Computed values

Calculations on an isolated slab with 6 metal-atom layers built from bulk ferroelectric Pca21 Hf₀.₅Zr₀.₅O₂ in the (100) orientation (polar axis c, Hf and Zr in alternate planes, with 2 H2O taken up on each face per 26 Å² cell) with PBEsol on r²SCAN+rVV10 geometries (remark: not checked against measurements) yield a ΔE vs. bulk m-phase (P21/c) and free H₂O at 0 K of 6.8 meV per cation.